Calculated properties

compound	symmetry	case	functional	remark	result
amorphous In-Ga-Zn oxide (In:Ga:Zn = 1:3:6)	-	O atom (neighbours Zn at 1.86 Å (which has 3 O), Ga at 1.89 Å (4 O), Zn at 1.95 Å (3 O), Zn at 2.17 Å (3 O); 2.7 Å from the defect) at an O vacancy (charge 0; the missing O was bonded to 1 Ga and 2 Zn; nearest metals Zn at 1.6 Å, Ga at 1.6 Å, Zn at 2.2 Å, Zn at 2.6 Å and Ga at 3.3 Å)	DFT-r2SCAN	such values missed their lab check; a learned potential made the glass	electric quadrupole coupling constant C_Q of the O-17 nucleus 2.68 MHz; EFG asymmetry parameter η 0.88
(-101) twin grain boundary of β-Ga2O3	-	-	DFT-r2SCAN	-	shortest Ga–Ga interatomic distance 3.04 Å; shortest Ga-O distance 1.79 Å; shortest O–O interatomic distance 2.34 Å
low-density a-InGaZnO4 model with ρ = 5.24 g·cm⁻³	-	O atom (neighbours Ga at 1.96 Å (which has 5 O), Zn at 2.00 Å (4 O), In at 2.03 Å (5 O)), quenched structure 2, no defects, broadening of 1 eV, energy axis shifted so the ZnO peak matches experiment	LAK with a full core hole on r2SCAN geometries	not checked against measurements; a learned potential made the glass	maximum cross-section σ_max of the 1st of 3 O K-edge absorption peaks 0.67 Mb; O K-edge XAS peak cross-section (peak 2 of 3) 0.73 Mb; oxygen K-edge X-ray absorption cross section at peak 3 of 3 0.79 Mb
NiAl	Pm-3m	P on Al's site	DFT-PBEsol	not checked against measurements	defect formation energy relative to the lowest-energy P site at the Ni-rich limit where a native defect becomes spontaneous 0.00 eV; defect formation energy relative to the lowest-energy P site at the Al-rich limit where a native defect becomes spontaneous 0.00 eV; formation energy above that of the most favorable P site, for chemical potentials at the middle of their allowed range 0.00 eV
one iridium atom on an unsupported 1H-MoS2 monolayer with a pair of sulfur vacancies stacked directly above one another in the two faces	-	where the atom settles on the sheet	r2SCAN+rVV10	-	Bader charge on the Ir atom -0.38 e; Hirshfeld atomic spin moment, Ir 0.77 μB; total spin moment M_tot 1 μB; shortest Ir-Mo distance 2.52 Å
initially clean m-ZrO2(-111) with an adsorbed HBr density of 3.0 × 10¹⁴ cm⁻²	-	removal of one surface atom as H2O(g), lateral cell area of 1.33 nm²	HSE06//r2SCAN+rVV10	not checked against measurements; a rebuilt layer, which a real surface needn't reach; an upper bound	lowest-energy removal cost among the sites examined, any ligands taken off the surface 1.05 eV
Si–O bond cleavage in Si(OH)3-OGe(OH)3 (a cluster model of SiGe oxide) by H3PO4 in aqueous solution	-	3 additional explicit water molecules, 1 M etchant, associative mechanism	ωB97M-V/SMD//B3LYP-D4	this method missed its lab check	electronic complexation energy (reactant complex minus separated reactants) -67.3 kJ/mol; electronic energy change from the separated reactants to the first transition state (forming the Si-O bond) -23.6 kJ/mol; relative electronic energy of the adduct intermediate (separated reactants set to zero) -43.2 kJ/mol; electronic energy ΔEel of the second TS (H transfer with rupture of the Si–O bond) referenced to the infinitely separated reactants -14.3 kJ/mol; electronic energy ΔE of the product complex referenced to the free reactants -60.2 kJ/mol
zincite (ZnO)	-	Al substituting for Zn, optimal growth conditions for doping, Al at -3.57 eV and Zn at 0 eV on a chemical-potential scale where the pure elements are 0	r2SCAN with HSE06 band edges	not checked against measurements	E_form at the VBM (q = +1) -2.30 eV; defect formation energy E^f for a mid-gap Fermi level -1.03 eV
γ-InSe	R3m	S substituting for Se, Wyckoff 3a site with 3 In neighbours, mean distance 2.65 Å, chemical potentials set to the elemental phases	r2SCAN+rVV10 with HSE06 band edges	not checked against measurements	defect formation energy E^f for a mid-gap Fermi level -0.06 eV; ground-state defect charge for EF − EV = Eg/2 0.00 e
diamond cubic Si	-	H–Fe complex (H_i–Fe_i), charge +1, spin 1, about Cs symmetry, nucleus: Si with 4 Si at 2.34 to 2.53 Å and 1 Fe at 2.35 Å, 2.35 Å from the atom with the most spin	DD-PBE0 on HSE06 geometries	rough, as it's sensitive to the k-mesh; the isotropic part lacks core polarization	²⁹Si isotropic hyperfine coupling constant 16.4 MHz; anisotropic ²⁹Si hyperfine constant b (A∥ = a + 2b) 2.09 MHz
monoclinic HfO2	-	P substituting for O, charge state +1, 3-fold coordinated O site, C1 symmetry	RPBE at r2SCAN's lattice	-	d(P–O) at the defect 1.808 Å
clean Ni(110) surface after uptake of 5.9 H atoms/nm²	-	reaction 1/2 H2(g) → H(surface), lateral cell area of 0.68 nm²	r2SCAN+rVV10	this method missed its lab check; its electronic state is in doubt	average reaction energy from zero to this coverage -0.52 eV; ΔEr averaged over the coverage interval starting at 2.9 nm⁻² and ending at this coverage -0.54 eV
low-cristobalite SiO2(101) carrying 4.9 single silanol (≡Si–OH) sites per nm²	-	etch step (*O)3Ti(OH) + HCl(g) → (*O)3TiCl + H2O(g) (HCl replacing OH; Ti in place of the reacting Si atom), periodic slab with a lateral area of 1.63 nm²	r2SCAN+rVV10	-	final-state length of the newly formed Ti–Cl bond 2.22 Å
amorphous Si3N4 surface with 4.3 NH2 and 4.3 NH groups per nm²	-	N atom (bonded to 2 C and Ti, and to Si of the surface) of intact adsorbed Ti(NMe2)4, areal coverage of 0.86 per square nanometer	r2SCAN ΔSCF on r2SCAN+rVV10 geometries	its lab check passed, but had no case like this; one small patch, and a learned potential made the glass; the surface is metastable, as it has a lower form; partly dissociated, with a bond stretched by over 18%; a bond of the surface opens	N 1s BE (vs. E_vac of the adsorbate-free surface, one-point calibration to experiment) 403.42 eV; N 1s BE shift from the substrate signal 2.40 eV; N 1s BE shift from the substrate line (initial-state part only) 2.31 eV; final-state component of the N 1s CLS (referenced to the substrate line) 0.09 eV
O at the (11-21)[1-100] symmetric tilt grain boundary in hcp Ru	-	interstitial, 1.19 solute atoms per nm²	PBEsol + Landauer transport	the same calculation in r2SCAN missed its lab check on pure metals' clean boundaries	segregation-induced change in GB specific resistance 0.111 fΩ m²; Sharvin-corrected specific resistance 0.509 fΩ m²; electron reflection coefficient R (mean) 44.3 %; conductance per area from the Landauer formula 0.8697 ×10¹⁵ S/m²
the reaction HCO* → CH* + O* on Si-terminated IrSi(011) (axes b < a < c)	-	-	rev-vdW-DF2	not checked against measurements	reaction energy relative to isolated adsorbed species, without coadsorbate interactions 1.03 eV
elementary step *CHCHC → *CCHC + *H on the Si/Ti-terminated (131) facet of TiSi2 (C54 structure, a < b < c)	-	-	harmonic transition-state theory on rev-vdW-DF2	this method missed its lab check on barriers	log10(kf/s⁻¹) at 200 °C 4.6; log10(kf/s⁻¹) at 300 °C 6.1; log10(kf/s⁻¹) at 400 °C 7.2; log10 of the backward rate constant in site⁻¹ s⁻¹ at 300 °C and unit coverages 7.6
Al2Pt	Fm-3m	(310) face	optB88-vdW//rev-vdW-DF2	not checked against measurements	work function φ 4.5 eV
pair of neutral Ca and Sn atoms in vacuum	-	state: lowest found, energy reference: free atoms	scalar-relativistic Hartree-Fock	not checked against measurements	interaction potential at an internuclear distance of 0.6 Å 1022.5 eV; interaction potential at an internuclear distance of 0.7 Å 599.4 eV; interaction potential at an internuclear distance of 0.8 Å 371.6 eV; interaction potential at an internuclear distance of 0.9 Å 243.7 eV; interaction potential at an internuclear distance of 1 Å 165.9 eV; interaction potential at an internuclear distance of 1.1 Å 115.5 eV
bare W(110) surface	-	reaction HfCp(NMe2)3 → C11H22HfN3* + H* (by C-H scission; HfCp(NMe2)3 = (cyclopentadienyl)tris(dimethylamido)hafnium) at a full inhibitor layer of butanoic acid (bound by nPrCOOH → C4H7O* + O* + ½ H2; 4.0 per nm²), less one molecule per cell,, lateral cell area: 1.48 nm²	r2SCAN+rVV10	not checked against measurements	apparent barrier (transition state vs. separated reactants) -0.76 eV; transition-state energy relative to the adsorbed state 1.02 eV; ΔE‡ shift of the TS level by the inhibitor (inhibited − uninhibited, best site on each) 2.45 eV; energy of the adsorbed products relative to the separated reactants -1.64 eV
amorphous In-Ga mixed oxide with a molar In-to-Ga ratio of 1:5	-	O atom (bonded to 1 In and 2 Ga; 3.23 Å from the defect) at an O vacancy holding one H (charge -1; as H on metal; the missing O was bonded to 3 Ga; nearest metals Ga at 2.1 Å, Ga at 2.2 Å, Ga at 2.3 Å, Ga at 3.1 Å and Ga at 3.7 Å)	LAK on r2SCAN geometries	such values missed their lab check; a learned potential made the glass; metals trap two of the electrons, and in HSE06 such forms are almost never as stable as charge +1; includes a lasting rearrangement of the glass	electric quadrupole coupling constant C_Q of the O-17 nucleus 3.19 MHz
wurtzite GaN	P63mc	interstitial W, charge +3, spin 1/2, about Cs symmetry, nucleus: N with 4 Ga at 1.94 to 2.08 Å and 1 W at 2.48 Å, 2.48 Å from the atom with the most spin	PBEsol on HSE06 geometries	-	isotropic hyperfine parameter A_iso of ¹⁴N -4.47 MHz; ¹⁴N anisotropic hyperfine constant b (A∥ = a + 2b) -0.96 MHz; ¹⁴N quadrupole coupling constant e²qQ/h 0.19 MHz; site spin magnetisation (Voronoi-cell integration) 0.015 electrons
pristine Ta(110)	-	C atom (in C2H5O; bonded to 2 H, O and C) of reacted EtOH (split into C2H5O (on Ta) and H (on Ta)), areal coverage of 0.81 per square nanometer	r2SCAN+rVV10	other products may be lower	internuclear distance of the carbon-hydrogen bond 1.09 Å; internuclear distance of the carbon-oxygen bond 1.47 Å; C–C bond length 1.50 Å; vertical distance above the highest heavy atom of the adsorbate-free surface 2.8 Å
reaction TaNBr* → TaN* + Br* on N-terminated ε-TaN(10-11)	-	-	harmonic transition-state theory on RPBE//rev-vdW-DF2	-	log10(kf/s⁻¹) at 200 °C 7.4; log10(kf/s⁻¹) at 300 °C 8.2; log10(kf/s⁻¹) at 400 °C 8.8; log10 of the backward rate constant in site⁻¹ s⁻¹ at 300 °C and unit coverages 10.3